Computed values

With r2SCAN meta-GGA, we obtain for the 121Sb Mössbauer effect in Ag2AuSb (#139) a Sb isomer shift relative to InSb of -2.25 mm/s, a quadrupolar coupling constant at the Sb nucleus of 0.87 mm/s, a Vzz(Sb) of -1.98 ×10²¹ V/m² and a (Vxx − Vyy)/Vzz at the Sb site of 0.00.